First-principles data

Formula	Symmetry	Case	Functional	Remark	Result	experiment
Pb<sub>4</sub>S<sub>2</sub>SeTe	C2/m, no. 12	(100) facet, 21.1 Å film	PW91	-	EA 4.38 eV	-
Cd<sub>5</sub>S<sub>4</sub>Se	Cm, no. 8	Cl-for-S substitution (site 1 of 4), 1 in 12	r2SCAN	doubtful: the moment doesn't fit the electron count, so bands are partly filled on this k-mesh	M<sub>tot</sub> per cell 0.749 μB; highest spin moment of any atom 0.034 μB	-
WMoAl<sub>10</sub>	P312, no. 149	Si-for-Al substitution (site 4 of 5), 1 in 40	PBEsol	-	substitution energy 0.06 eV	-
Na<sub>3</sub>AsS<sub>4</sub>	P-42<sub>1</sub>c, no. 114	-	PBE+D3(BJ)	-	theoretical VBM–CBM gap 1.47 eV	-
Sb2STe2	R3m	As substituting for Te (3-fold site), 12.5% As	r2SCAN+rVV10	-	theoretical electronic gap between occupied and empty levels 0.000 eV	-
PbSnSeTe	R3m	(11-20) surface, 4.5 Å film	PBEsol	-	EA 3.65 eV	-
TiVGeSi<sub>3</sub>	C2, no. 5	(100) facet, 6.2 Å film	PBEsol	-	γ<sub>surf</sub> 2.04 J m⁻²	-
TiNbO<sub>4</sub>	I-4m2, no. 119	(100) facet, 3.9 Å film	SevenNet-l3i5 (machine-learned potential)	-	γ<sub>surf</sub> 0.54 J m⁻²	-
α-Ga2O3	R-3c	neutral Li interstitial, 40-atom cell	LAK	-	theoretical largest energy gap near the Fermi level 4.079 eV; theoretical electronic gap between occupied and empty levels 0.000 eV	undoped Ga2O3 (α, corundum, R-3c): band gap 5.1 eV
Y<sub>3</sub>Sc<sub>4</sub>N<sub>7</sub>	R3m, no. 160	Zr-for-Y substitution (site 3 of 3), 1 in 9	PBEsol	doubtful: it relaxed to a cell whose proportions differ from the given one's by over 8%	substitution energy -1.02 eV	-
Al<sub>2</sub>S<sub>3</sub>	R-3c, no. 167	(0001) facet, 5.4 Å film	PBEsol	-	γ<sub>surf</sub> 0.55 J m⁻²	-
ZrBr<sub>4</sub>	P2/c, no. 13	-	r2SCAN+D3(BJ)	doubtful	CBM effective mass 3.14 mₑ	-
CrNbC<sub>2</sub>	-	film with its surfaces parallel to the (11-20) planes, about 7 Å thick (on the ordered crystal's own axes), with Al for the outermost Cr	PBE	doubtful	near-Fermi-level density of states (DOS, window half-width ≈ 0.2 eV) 0.495 states/eV per atom	-
Cu<sub>2</sub>SeTe	Pmm2, no. 25	In-for-Cu substitution (8-fold site), 1 in 16	MACE-MPA-0 (machine-learned potential)	doubtful: it includes the strain energy of another functional's geometry	substitution energy -0.52 eV	-
Ba2N	R-3m	(11-20) surface, 9.8 Å film	r2SCAN	-	near-Fermi-level density of states (DOS, window half-width ≈ 0.2 eV) 0.420 states/eV per atom	-
B<sub>2</sub>NP	P3m1, no. 156	(11-20) facet, 5.8 Å film	PBE	-	γ<sub>surf</sub> -0.51 J m⁻²	-
Ga<sub>4</sub>AlP<sub>2</sub>As<sub>3</sub>	R3m, no. 160	(11-20) facet, 3.9 Å film	PBEsol	-	EA 3.77 eV	-
InGe2NbO8	I-4m2	-	SevenNet-l3i5+D3(BJ) (machine-learned potential)	-	formation energy per atom -1.86 eV per atom	-
YbScSi<sub>2</sub>	Amm2, no. 38	under +0.75% of biaxial strain in the (100) plane (on the ordered crystal's own axes)	PBE	doubtful	near-Fermi-level density of states (DOS, window half-width ≈ 0.4 eV) 0.566 states/eV per atom	-
Zr<sub>3</sub>CN<sub>2</sub>	Immm, no. 71	(010) facet, 9.3 Å film	PBEsol	-	near-Fermi-level density of states (DOS, window half-width ≈ 0.2 eV) 0.242 states/eV per atom	-
RbInTe<sub>2</sub>	I4/mcm, no. 140	(101) facet, 8.5 Å film	r2SCAN	-	avg. NN distance r<sub>NN</sub> 2.981 Å; vertical distance between the film's topmost and bottommost nuclei 7.013 Å; separation of the closest pair of atoms 2.633 Å	-
CdTeMoO<sub>6</sub>	P-42<sub>1</sub>m, no. 113	free-standing 2D crystal, 1 layer	PBE	-	CBM effective mass 1.06 mₑ	-
TiRu2GeO8	Immm	-	PBE	-	theoretical VBM–CBM gap 0.00 eV	-
AlGa<sub>3</sub>P<sub>2</sub>As<sub>2</sub>	Pm, no. 6	-	PET-OMAD-S (machine-learned potential)	-	volume per atom 21.4 Å^3/atom	-